Computed values

Q: What does HSE06-D3(BJ)//r2SCAN+rVV10 with a ωB97M-V cluster correction give for the etch step (*O)3SiCl + HCl(g) + H2O(g) → (*O)2SiCl2 + *OH + H2O(g) (HCl breaking the Si-O back bond, with H2O as the proton's relay) on (101) face of low cristobalite (SiO₂) bearing 4.9 Cl atoms per nm² (simulation cell of 1.63 nm²) (remark: not checked against measurements; a better way to the gas may need less)?
A: The desorption energy of the gaseous product is 0.41 eV.

Q: What does RPBE ΔSCF on r2SCAN+rVV10 geometries give for a P atom (bonded to 3 Cl, and to Co of the surface) of intact adsorbed PCl3 on adsorbate-free (111) surface of CoSi₂ with Si/Co/Si as its top three atomic layers (coverage 0.91 × 10¹⁴ cm⁻²) (remark: not checked against measurements; at best metastable, as a reacted form is lower)?
A: The core-level P 2p3/2 binding-energy shift (relative to P bonded to 3 Cl in gaseous PCl3, after adding the adsorbate-free surface's work function) is -2.43 eV.